Calculated properties

Formula; Space group; System; Method; Remark; top zone-centre optical mode [cm⁻¹]
HfZrS2Te2; P-3m1; +1.5% biaxial strain in the (0001) plane; vdW-DF; without LO-TO splitting; 280
orthorhombic Li3Lu2ScPt3Ge3; Imm2; -; DFT (PBEsol); without LO-TO splitting; 385
hexagonal Sc2ZnC; P6_3/mmc; -; PET-OMat-S (machine-learned potential); without LO-TO splitting; 464
Ga4N3Sb; P3m1; -; GFN1-xTB (tight binding); without LO-TO splitting; 481
Al2B2AsBi3; C2; on the lattice of Ga2B2AsBi3; SevenNet-0 (machine-learned potential); "doubtful: it relaxed to a cell whose proportions differ from the given one's by over 8%; without LO-TO splitting"; 582
tetragonal Pt2AuZn3; P4/mmm; under 3 GPa pressure; HSE06 hybrid DFT; without LO-TO splitting; 217
rhombohedral Pd4Cu3; R3; -; DFT (PBEsol); without LO-TO splitting; 234
Cu2HgSnTe4; I-42m; -; PET-OMAD-S (machine-learned potential); without LO-TO splitting; 180
rhombohedral SrAg2Al; R-3m; -; DFT (PBEsol); without LO-TO splitting; 266
tetragonal CaAl2Se4; I-4; -; r²SCAN+D3(BJ); without LO-TO splitting; 394
trigonal AlNbMo4; P-3m1; -; PET-OMat-S (machine-learned potential); without LO-TO splitting; 359
orthorhombic HfTi2N2; Immm; -; DFT (PBEsol); without LO-TO splitting; 623
orthorhombic Y2ScGaN4; Pmmm; at the lattice parameters of Y2ScInN4; DFT (PBEsol); without LO-TO splitting; 592
hexagonal close-packed titanium; -; [11-20] axis strained uniaxially by +1%; DFT-LDA; without LO-TO splitting; 210
Lu2AsBi; R-3m; -; r2SCAN meta-GGA; without LO-TO splitting; 168
rhombohedral Mg2Cd3S5; R-3m; (10-10) plane strained biaxially by -2%; r2SCAN meta-GGA; without LO-TO splitting; 373
thortveitite-type chromium(II) diphosphate; -; -; r2SCAN meta-GGA; "not the ground state; without LO-TO splitting"; 1136
rhombohedral In4LiI5; R-3m; -; r2SCAN meta-GGA; without LO-TO splitting; 207
orthorhombic Sc6AlN7; Immm; (001) plane strained biaxially by +0.8%; PET-OMAD-S (machine-learned potential); without LO-TO splitting; 690
hexagonal KIrTe2; P6_3/mmc; -; r2SCAN meta-GGA; without LO-TO splitting; 178
tetragonal AgCu2PSe4; I-42m; -; PET-MAD-S 1.6 (machine-learned potential); without LO-TO splitting; 354
monoclinic KTiO3; C2/m; at the lattice parameters of KHfO3; r2SCAN meta-GGA; without LO-TO splitting; 831
cubic W6MoSn; Pm-3; -; DFT (PBEsol); without LO-TO splitting; 235
Rb2CdF2Cl2; I4/mmm; at 3 GPa; HSE06 hybrid DFT; without LO-TO splitting; 353